*CCH2CH2C + *O → *CCH2CHC + *OH on Ru(0001) / r2SCAN+rVV10//rev-vdW-DF2 (remark: the same calculation in rev-vdW-DF2 missed its lab check) / transition-state energy relative to the separately adsorbed reactants: 1.62 eV
conversion of surface-bound Al(CH3)3 and MoBr4 into surface-bound Al(CH3)3Br and MoBr3 on Mo(110) / rev-vdW-DF2 (remark: this method missed its lab check; close to its periodic image, so may depend on the cell's size; only an estimate, as no saddle converged; a reactant or product has no intact minimum) / transition-state energy relative to the separately adsorbed reactants: 0.27 eV